Computed values

Compound; System; Functional; Remark; Result
MnP-type RhSi(010) roughened by a half-monolayer strip of its own atoms between two straight steps; steps about 12.8 Å apart, 142 Å² surface cell; r2SCAN + Boltzmann transport; this method missed its lab check on pure metals; "diffuseness 1 - p of electron scattering (share of drift momentum lost, 0 if specular) 0.808; added resistivity times thickness per surface of a thick film (averaged over current directions) 160.97 μΩ cm nm; added resistivity times thickness per surface of a thick film (current along [100], parallel to the steps) 274.72 μΩ cm nm; added resistivity times thickness per surface of a thick film (current along [001], across the steps) 47.10 μΩ cm nm"
fcc Ir(100) roughened by a compact island of about half a monolayer of its own atoms; simulation cell covering 118 Å² of surface; PBEsol + Boltzmann transport; the same calculation in r2SCAN missed its lab check; "diffuseness 1 - p of electron scattering (share of drift momentum lost, 0 if specular) 0.781; added resistivity times thickness per surface of a thick film 5.73 μΩ cm nm"
clean Si-terminated PtSi(001) surface (MnP-type structure); terminated with the top layer 0.98 Å above the next ((Si)) layer, (1×1) surface cell; PBEsol + SOC + Boltzmann transport; the same calculation in r2SCAN missed its lab check on pure metals; "diffuseness 1 - p of electron scattering (share of drift momentum lost, 0 if specular) 0.184; added resistivity times thickness per surface of a thick film (averaged over current directions) 4.85 μΩ cm nm; added resistivity times thickness per surface of a thick film (current along [010]) 8.19 μΩ cm nm; added resistivity times thickness per surface of a thick film (current along [100]) 1.55 μΩ cm nm; diffuseness 1 - p of electron scattering (share of drift momentum lost, 0 if specular) (before relaxation) 0.130; added resistivity times thickness per surface of a thick film (if it were fully diffuse) 26.37 μΩ cm nm"
H adatom on fcc Cu(110), one per surface cell; simulation cell covering 108 Å² of surface; LAK + Boltzmann transport; the same calculation in r2SCAN missed its lab check; "diffuseness 1 - p of electron scattering (share of drift momentum lost, 0 if specular) 0.248; added resistivity times thickness per surface of a thick film (averaged over current directions) 3.26 μΩ cm nm; added resistivity times thickness per surface of a thick film (current along [1-10]) 2.76 μΩ cm nm; added resistivity times thickness per surface of a thick film (current along [001]) 3.78 μΩ cm nm; diffuse-scattering cross-section per defect 14.9 Å²; rise in resistivity times thickness over the clean surface's, scaled to one defect per nm² 1.97 μΩ cm nm"
Si-terminated C54 TiSi2(010) with 8.0 O atoms per nm², deposited at random and annealed; mean of 2 samples, cut with its top layer 0.72 Å above the next (Ti) layer, 163 Å² surface cell, with a the shortest axis and c the longest; PBEsol + Boltzmann transport; "the same calculation in r2SCAN missed its lab check on pure metals; the bare face reconstructs in this cell"; "diffuseness 1 - p of electron scattering (share of drift momentum lost, 0 if specular) 0.770; added resistivity times thickness per surface of a thick film (averaged over current directions) 14.93 μΩ cm nm; added resistivity times thickness per surface of a thick film (current along [100]) 14.23 μΩ cm nm; added resistivity times thickness per surface of a thick film (current along [001]) 15.66 μΩ cm nm"
Os2Al3-type Ru2Al3(110) with a flat, clean surface; primitive surface cell; LAK + Boltzmann transport; the same calculation in r2SCAN missed its lab check on pure metals; "diffuseness 1 - p of electron scattering (share of drift momentum lost, 0 if specular) 0.418; added resistivity times thickness per surface of a thick film (averaged over current directions) 21.42 μΩ cm nm; added resistivity times thickness per surface of a thick film (current along [1-10]) 14.17 μΩ cm nm; added resistivity times thickness per surface of a thick film (current along [001]) 28.68 μΩ cm nm; diffuseness 1 - p of electron scattering (share of drift momentum lost, 0 if specular) (before relaxation) 0.423; added resistivity times thickness per surface of a thick film (if it were fully diffuse) 51.29 μΩ cm nm"
Al-terminated D022 Al3Ti(101) with a flat, clean surface; cut with its top layer 0.87 Å above the next (Al) layer, termination variant 1, primitive surface cell; r2SCAN + Boltzmann transport; this method missed its lab check on pure metals; "diffuseness 1 - p of electron scattering (share of drift momentum lost, 0 if specular) 0.360; added resistivity times thickness per surface of a thick film (averaged over current directions) 10.89 μΩ cm nm; added resistivity times thickness per surface of a thick film (current along [010]) 10.31 μΩ cm nm; added resistivity times thickness per surface of a thick film (current along [10-1]) 11.45 μΩ cm nm; diffuseness 1 - p of electron scattering (share of drift momentum lost, 0 if specular) (before relaxation) 0.393; added resistivity times thickness per surface of a thick film (if it were fully diffuse) 30.28 μΩ cm nm"
bcc W(110) with 4.4 O atoms per nm², deposited at random and annealed; mean of 2 samples, 114 Å² surface cell; PBEsol + Boltzmann transport; the same calculation in r2SCAN missed its lab check; "diffuseness 1 - p of electron scattering (share of drift momentum lost, 0 if specular) 0.592; added resistivity times thickness per surface of a thick film (averaged over current directions) 7.95 μΩ cm nm; added resistivity times thickness per surface of a thick film (current along [001]) 9.48 μΩ cm nm; added resistivity times thickness per surface of a thick film (current along [1-10]) 6.41 μΩ cm nm"
thin melt-quenched Ru film on fcc Cu(100); 30 atoms/nm² layer, averaged over 2 samples, 102 Å² surface cell; r2SCAN + Boltzmann transport; "this method missed its lab check; a learned potential made the layer; so thin a layer can crystallize, which makes the result depend on the cell"; "diffuseness 1 - p of electron scattering (share of drift momentum lost, 0 if specular) 0.923; added resistivity times thickness per surface of a thick film 10.54 μΩ cm nm"
Si-terminated fluorite CoSi2(111) under a thin melt-quenched Si3N4 layer; 48 added atoms per nm², averaged over 2 structures, slab cut so its surface layer lies 0.77 Å above the subsurface (Co) layer, lateral cell area 147 Å²; r2SCAN + Boltzmann transport; "this method missed its lab check on pure metals; a learned potential made the layer"; "diffuseness 1 - p of electron scattering (share of drift momentum lost, 0 if specular) 0.811; added resistivity times thickness per surface of a thick film 15.30 μΩ cm nm"
P21/m AuAl(010) with one adsorbed C atom per cell; 160 Å² surface cell, cell with β = 92°; r2SCAN + Boltzmann transport; "this method missed its lab check on pure metals; includes a change of the whole surface's reconstruction; a wider cell would probably scatter more"; "diffuseness 1 - p of electron scattering (share of drift momentum lost, 0 if specular) 0.478; added resistivity times thickness per surface of a thick film (averaged over current directions) 9.78 μΩ cm nm; added resistivity times thickness per surface of a thick film (current along [100]) 12.13 μΩ cm nm; added resistivity times thickness per surface of a thick film (current perpendicular to [100]) 7.47 μΩ cm nm; diffuse-scattering cross-section per defect 39.2 Å²; rise in resistivity times thickness over the clean surface's, scaled to one defect per nm² 8.03 μΩ cm nm"
Si-terminated MnP-type NiSi(001) with one adsorbed Cl atom per cell; cut with its top layer 0.59 Å above the next (Ni) layer, 103 Å² surface cell; LAK + Boltzmann transport; "the same calculation in r2SCAN missed its lab check on pure metals; the bare face reconstructs in this cell"; "diffuseness 1 - p of electron scattering (share of drift momentum lost, 0 if specular) 0.445; added resistivity times thickness per surface of a thick film (averaged over current directions) 7.98 μΩ cm nm; added resistivity times thickness per surface of a thick film (current along [010]) 9.22 μΩ cm nm; added resistivity times thickness per surface of a thick film (current along [100]) 6.70 μΩ cm nm; diffuse-scattering cross-section per defect 2.6 Å²; rise in resistivity times thickness over the clean surface's, scaled to one defect per nm² 0.47 μΩ cm nm"
Al-terminated CsCl-type RuAl(100) with 16.1 O atoms per nm², deposited at random and annealed; ensemble average over 2 supercells, each 142 Å² in surface area; PBEsol + Boltzmann transport; "the same calculation in r2SCAN missed its lab check on pure metals; a wider cell would probably scatter more"; "diffuseness 1 - p of electron scattering (share of drift momentum lost, 0 if specular) 0.443; added resistivity times thickness per surface of a thick film 3.74 μΩ cm nm"
aluminum-terminated (110) face of theta-phase CuAl2 after adsorption of one sulfur atom per cell; cut with its top layer 1.35 Å above the next (Al) layer, termination variant 1, 163 Å² surface cell; LAK + Boltzmann transport; the same calculation in r2SCAN missed its lab check on pure metals; "diffuseness 1 - p of electron scattering (share of drift momentum lost, 0 if specular) 0.510; added resistivity times thickness per surface of a thick film (averaged over current directions) 6.86 μΩ cm nm; added resistivity times thickness per surface of a thick film (current along [001]) 5.86 μΩ cm nm; added resistivity times thickness per surface of a thick film (current along [1-10]) 7.85 μΩ cm nm; diffuse-scattering cross-section per defect 19.5 Å²; rise in resistivity times thickness over the clean surface's, scaled to one defect per nm² 2.61 μΩ cm nm"
Ru(10-10) surface of hcp Ru with one chemisorbed O atom per cell; cleavage plane chosen to leave the surface layer 0.78 Å above the adjacent layer, periodic surface cell of 92 Å²; PBEsol + Boltzmann transport; the same calculation in r2SCAN missed its lab check; "diffuseness 1 - p of electron scattering (share of drift momentum lost, 0 if specular) 0.655; added resistivity times thickness per surface of a thick film (averaged over current directions) 4.44 μΩ cm nm; added resistivity times thickness per surface of a thick film (current along [1-210]) 5.50 μΩ cm nm; added resistivity times thickness per surface of a thick film (current along [0001]) 3.38 μΩ cm nm; diffuse-scattering cross-section per defect 19.4 Å²; rise in resistivity times thickness over the clean surface's, scaled to one defect per nm² 1.32 μΩ cm nm"
P-3m1 Pt2Al3(01-12) with one adsorbed H atom per cell; 151 Å² surface cell; PBEsol + SOC + Boltzmann transport; the same calculation in r2SCAN missed its lab check on pure metals; "diffuseness 1 - p of electron scattering (share of drift momentum lost, 0 if specular) 0.589; added resistivity times thickness per surface of a thick film (averaged over current directions) 17.60 μΩ cm nm; added resistivity times thickness per surface of a thick film (current along [2-1-10]) 5.05 μΩ cm nm; added resistivity times thickness per surface of a thick film (current along [01-1-1]) 30.44 μΩ cm nm; diffuse-scattering cross-section per defect 6.9 Å²; rise in resistivity times thickness over the clean surface's, scaled to one defect per nm² 2.06 μΩ cm nm"
Al-terminated θ-CuAl2(001) under a thin melt-quenched Al2O3 layer; layer of 49 atoms per nm², mean of 2 samples, 144 Å² surface cell; LAK + Boltzmann transport; "the same calculation in r2SCAN missed its lab check on pure metals; a learned potential made the layer"; "diffuseness 1 - p of electron scattering (share of drift momentum lost, 0 if specular) 0.732; added resistivity times thickness per surface of a thick film 14.81 μΩ cm nm"
Si-terminated fluorite NiSi2(111) with 8.0 F atoms per nm², deposited at random and annealed; mean of 2 samples, cut with its top layer 0.78 Å above the next (Ni) layer, 151 Å² surface cell; r2SCAN + Boltzmann transport; this method missed its lab check on pure metals; "diffuseness 1 - p of electron scattering (share of drift momentum lost, 0 if specular) 0.684; added resistivity times thickness per surface of a thick film 20.73 μΩ cm nm"
fcc rhodium (111) surface with 4.0 oxygen atoms per square nanometer, deposited at random sites and annealed; ensemble average over 2 supercells, each 100 Å² in surface area; r2SCAN + Boltzmann transport; this method missed its lab check; "diffuseness 1 - p of electron scattering (share of drift momentum lost, 0 if specular) 0.894; added resistivity times thickness per surface of a thick film 4.64 μΩ cm nm"
body-centred cubic molybdenum (110) surface carrying one tantalum adatom per surface cell; simulation cell covering 112 Å² of surface; r2SCAN + Boltzmann transport; this method missed its lab check; "diffuseness 1 - p of electron scattering (share of drift momentum lost, 0 if specular) 0.429; added resistivity times thickness per surface of a thick film (averaged over current directions) 4.52 μΩ cm nm; added resistivity times thickness per surface of a thick film (current along [001]) 5.38 μΩ cm nm; added resistivity times thickness per surface of a thick film (current along [1-10]) 3.65 μΩ cm nm; diffuse-scattering cross-section per defect 36.2 Å²; rise in resistivity times thickness over the clean surface's, scaled to one defect per nm² 3.82 μΩ cm nm"
clean Al-terminated NiAl(210) surface (CsCl-type structure); primitive in-plane cell; r2SCAN + Boltzmann transport; this method missed its lab check on pure metals; "diffuseness 1 - p of electron scattering (share of drift momentum lost, 0 if specular) 0.817; added resistivity times thickness per surface of a thick film (averaged over current directions) 10.67 μΩ cm nm; added resistivity times thickness per surface of a thick film (current along [001]) 7.82 μΩ cm nm; added resistivity times thickness per surface of a thick film (current along [1-20]) 13.53 μΩ cm nm; diffuseness 1 - p of electron scattering (share of drift momentum lost, 0 if specular) (before relaxation) 0.819; added resistivity times thickness per surface of a thick film (if it were fully diffuse) 13.06 μΩ cm nm"
L10 TiAl(111) with one adsorbed O atom per cell; simulation cell covering 111 Å² of surface; PBEsol + Boltzmann transport; the same calculation in r2SCAN missed its lab check on pure metals; "diffuseness 1 - p of electron scattering (share of drift momentum lost, 0 if specular) 0.884; added resistivity times thickness per surface of a thick film (averaged over current directions) 15.70 μΩ cm nm; added resistivity times thickness per surface of a thick film (current along [1-10]) 12.67 μΩ cm nm; added resistivity times thickness per surface of a thick film (current along [11-2]) 18.74 μΩ cm nm; diffuse-scattering cross-section per defect 4.4 Å²; rise in resistivity times thickness over the clean surface's, scaled to one defect per nm² 0.78 μΩ cm nm"
CsCl-type IrAl(110) with 7.9 H atoms/nm², randomly deposited and annealed; ensemble average over 2 supercells, each 101 Å² in surface area; PBEsol + Boltzmann transport; "the same calculation in r2SCAN missed its lab check on pure metals; a wider cell would probably scatter more"; "diffuseness 1 - p of electron scattering (share of drift momentum lost, 0 if specular) 0.417; added resistivity times thickness per surface of a thick film (averaged over current directions) 17.02 μΩ cm nm; added resistivity times thickness per surface of a thick film (current along [001]) 11.87 μΩ cm nm; added resistivity times thickness per surface of a thick film (current along [1-10]) 22.00 μΩ cm nm"
Os2Al3-type Ru2Al3(110) under a thin melt-quenched Al2O3 layer; layer of 51 atoms per nm², mean of 2 samples, 155 Å² surface cell; LAK + Boltzmann transport; "the same calculation in r2SCAN missed its lab check on pure metals; a learned potential made the layer"; "diffuseness 1 - p of electron scattering (share of drift momentum lost, 0 if specular) 0.851; added resistivity times thickness per surface of a thick film (averaged over current directions) 43.67 μΩ cm nm; added resistivity times thickness per surface of a thick film (current along [1-10]) 29.24 μΩ cm nm; added resistivity times thickness per surface of a thick film (current along [001]) 58.13 μΩ cm nm"
Pnma Rh2Si(010) with one adsorbed F atom per cell; 80 Å² surface cell; r2SCAN + Boltzmann transport; "this method missed its lab check on pure metals; a wider cell would probably scatter more"; "diffuseness 1 - p of electron scattering (share of drift momentum lost, 0 if specular) 0.646; added resistivity times thickness per surface of a thick film (averaged over current directions) 15.18 μΩ cm nm; added resistivity times thickness per surface of a thick film (current along [100]) 20.35 μΩ cm nm; added resistivity times thickness per surface of a thick film (current along [001]) 10.02 μΩ cm nm; diffuse-scattering cross-section per defect 16.4 Å²; rise in resistivity times thickness over the clean surface's, scaled to one defect per nm² 3.86 μΩ cm nm"
bcc Mo(100) under a thin melt-quenched Ta layer; 30 atoms/nm² layer, averaged over 2 samples, 159 Å² surface cell; PBEsol + Boltzmann transport; "the same calculation in r2SCAN missed its lab check; a learned potential made the layer; the bare face reconstructs in this cell; so thin a layer can crystallize, which makes the result depend on the cell"; "diffuseness 1 - p of electron scattering (share of drift momentum lost, 0 if specular) 0.695; added resistivity times thickness per surface of a thick film 8.51 μΩ cm nm"
Y-terminated D019 Al3Y(10-10) with a flat, clean surface; terminated with the top layer 0.24 Å above the next ((Al)) layer, (1×1) surface cell; PBEsol + Boltzmann transport; the same calculation in r2SCAN missed its lab check on pure metals; "diffuseness 1 - p of electron scattering (share of drift momentum lost, 0 if specular) 0.166; added resistivity times thickness per surface of a thick film (averaged over current directions) 4.76 μΩ cm nm; added resistivity times thickness per surface of a thick film (current along [0001]) 1.78 μΩ cm nm; added resistivity times thickness per surface of a thick film (current along [1-210]) 7.74 μΩ cm nm; diffuseness 1 - p of electron scattering (share of drift momentum lost, 0 if specular) (before relaxation) 0.177; added resistivity times thickness per surface of a thick film (if it were fully diffuse) 28.66 μΩ cm nm"
L10 TiAl(111) under a thin melt-quenched TiN layer; 43 atoms/nm² layer, averaged over 2 samples, 111 Å² surface cell; r2SCAN + Boltzmann transport; "this method missed its lab check on pure metals; a learned potential made the layer; so thin a layer can crystallize, which makes the result depend on the cell; a lower electronic state was found but not used"; "diffuseness 1 - p of electron scattering (share of drift momentum lost, 0 if specular) 0.862; added resistivity times thickness per surface of a thick film (averaged over current directions) 15.73 μΩ cm nm; added resistivity times thickness per surface of a thick film (current along [1-10]) 12.11 μΩ cm nm; added resistivity times thickness per surface of a thick film (current along [11-2]) 19.34 μΩ cm nm"